Simulation summary

bare wurtzite ZnO(10-10), F atom (bonded to Mo; F-Mo 1.85 Å) of intact adsorbed MoF6, coverage 0.75 per nm²
functional: r²SCAN ΔSCF on r²SCAN+rVV10 geometries
remark: not checked against measurements; at best metastable, as a reacted form is lower; a bond of the surface opens
initial-state part of the F 1s shift (relative to F bonded to Mo in gaseous MoF6): -1.86 eV

clean α-Al2O3(0001) slab, F atom (bonded to S; F-S 1.54 Å) of intact adsorbed SF4, at a coverage of 0.73/nm²
functional: r²SCAN ΔSCF on r²SCAN+rVV10 geometries
remark: not checked against measurements; partly dissociated, with a bond stretched by over 18%; at best metastable, as a reacted form is lower
initial-state part of the F 1s shift (relative to F bonded to S in gaseous SF4, 1.56 Å from its heavy neighbour): 0.46 eV

bare GaN(10-10), F atom (bonded to N of the surface) of reacted SF6 (split into F3S (on N), F (on N) and 2 × F (on Ga)), coverage 1.01 per nm²
functional: r²SCAN ΔSCF on r²SCAN+rVV10 geometries
remark: not checked against measurements; other products may be lower
initial-state part of the F 1s shift (relative to F bonded to S in gaseous SF6): -1.10 eV

clean Pt(111), F atom (in F5Mo; bonded to Mo; one of 5 alike) of the adsorbed product of the step MoF6 → MoF5* + F*, at a coverage of 0.94/nm²
functional: r²SCAN ΔSCF on r²SCAN+rVV10 geometries
remark: not checked against measurements; the program warned about the relaxation's electronic state; the product may have lower forms
initial-state part of the F 1s shift (relative to F bonded to Mo in gaseous MoF6, after adding the adsorbate-free surface's work function): -1.39 eV

bare monoclinic HfO2(001), F atom (bonded to Xe) of intact adsorbed XeF2, coverage 0.95 per nm²
functional: r²SCAN ΔSCF on r²SCAN+rVV10 geometries
remark: not checked against measurements; the surface is metastable, as it has a lower form; at best metastable, as a reacted form is lower
initial-state part of the F 1s shift (relative to F bonded to Xe in gaseous XeF2): 1.30 eV

hydroxylated anatase TiO2(001) surface (4.7 terminal OH/nm²), F atom (bonded to Cl) of intact adsorbed ClF3, at a coverage of 0.78/nm²
functional: r²SCAN ΔSCF on r²SCAN+rVV10 geometries
remark: not checked against measurements; the real surface's full reconstruction is left out; partly dissociated, with a bond stretched by over 18%
initial-state part of the F 1s shift (relative to F bonded to Cl in gaseous ClF3, a mean over 3 such atoms): -1.32 eV

RuAl(110) (clean surface), F atom (bonded to Ta; F-Ta 1.88 Å) of intact adsorbed TaF5, at a coverage of 1.00/nm²
functional: r²SCAN ΔSCF on r²SCAN+rVV10 geometries
remark: not checked against measurements
initial-state part of the F 1s shift (relative to F bonded to Ta in gaseous TaF5, a mean over 5 such atoms, after adding the adsorbate-free surface's work function): -1.80 eV